First-principles data

Calculations on tetragonal CsLi$_2$TlI$_4$ in P$\bar{4}$m2, no. 115 with r2SCAN meta-GGA yield a density of 4.68 g/cm³, an energy above competing phases of 27 meV/atom and a cohesive energy of 2.67 eV/atom.